WC run on Li3MoF6 (Fm-3m), at 15 GPa finished: largest spin moment on one atom = 2.375 μB
DFT-PBE run on RuCoSn2 (P2_1, #4), under biaxial strain of -0.5% in the (010) plane finished: largest spin moment on one atom = 0.944 μB, energy relative to the unstrained cell = 0.645 meV/atom, mean in-plane stress, positive in tension = -1.133 GPa
LDA+U run on ErS2 (P4/nmm) finished: largest spin moment on one atom = 2.875 μB
PBE+U run on double perovskite Ca2FeOsO6 (P2_1/c, #14) finished: largest spin moment on one atom = 4.210 μB